Simulation summary

* CaMgSi₂O₆ in non-crystalline form, reaction Ca-O + HF → Ca-F + H-O of one molecule with one Ca-O bond, for cleavage of one typical Ca–O bond of length 2.26 Å, Ca center bound to 6 O, departing O bound to 1 Si and 3 Ca, angles at O of 90°, 117° and 127° to the bond: r2SCAN+rVV10 (remark: a learned potential made the glass; other bonds change too; the molecule falls apart with no barrier; the attacked bond doesn't fully break; includes a lasting rearrangement of the glass) ZPE correction to the reaction energy (from the gas-phase molecule and pristine glass) 0.10 eV
* bare p(2×2) reconstruction of Ge(100), dimers buckled, reaction TiCl3* → TiCl2* + Cl* (further dissociation; following TiCl4 → TiCl3* + Cl*; the grafted Ti is bonded to two Ge of the surface), 1.28 nm² supercell: r2SCAN+rVV10 (remark: a state may be no true minimum) zero-point energy correction to the reaction energy -0.01 eV
* adsorbate-free Ta(110), reaction GeH4 → GeH3* + H* (dissociative adsorption), 1.23 nm² supercell: r2SCAN+rVV10 (remark: other bonds change too) ΔZPE of reaction (separated reactants → product) -0.05 eV
* amorphous SiO₂ with 4.1 OH/nm², reaction O-H* + O-WCl5* → (O)2WCl4* + HCl (later ligand exchange; following O-H* + WCl6 → O-WCl5* + HCl; the grafted W is bonded to one O of the surface), 1.45 nm² supercell: r2SCAN+rVV10 (remark: may be largely strain; one patch of a glass that a learned potential made) ZPE correction to the reaction energy, with separated products as the final state -0.14 eV
* bare β-Mo2N(001), etch step ClF3(g) → Cl (on 2 Mo) + 3 F (each on 1 Mo) (ClF3 breaking its Cl-F bond), 1.44 nm² cell: r2SCAN+rVV10 (remark: its electronic state is in doubt; r2SCAN+rVV10's magnetism here may be an artefact; the surface is metastable, as it has a lower form) ΔZPE of reaction (separated reactants → product) 0.03 eV
* adsorbate-free monoclinic ZrO₂(001), etch step *Zr + *OH + HBr(g) → *Zr-Br + H2O(g) (HBr turning OH into H2O; once the site has reacted with 1 HBr), cell area 1.07 nm²: r2SCAN+rVV10 (remark: other bonds change too; the surface is metastable, as it has a lower form) change in zero-point energy from isolated reactants to isolated products 0.07 eV
* H-passivated AlN(0001), except at the reaction site, reaction OH* + H* → O* + H2(g) (elimination from an adsorbed fragment; the group's H leaves with the other site's H, and its O atom bonds to that site) at two neighbouring top atoms (Al-OH and Al-H), 3/4 ML H, 1.00 nm² supercell: r2SCAN+rVV10 (remark: the initial surface has a lower form; the surface rearranged as it relaxed) ZPE correction to the reaction energy, with separated products as the final state -0.18 eV
* GaN(0001), 3/4 OH- and 1/4 H₂O-terminated at the surface Ga atoms, reaction O-H* + Ti(NMe2)4 → O-Ti(NMe2)3* + HNMe2 (first ligand exchange), 1.05 nm² supercell: r2SCAN+rVV10 (remark: other bonds change too; the polar slab has an unscreened field) zero-point correction to ΔE_rxn, from the separated reactants to the separated products 0.08 eV